Within r2SCAN+rVV10, a (310)-oriented surface of copper(II) diselenite (CuSe2O5) [C2/c] (terminated by Se (out of SeO2), with 3 O, 2 O (out of SeO2) and Cu2Se2 beneath) is found to have a surface energy γ of 0.3 J m-2.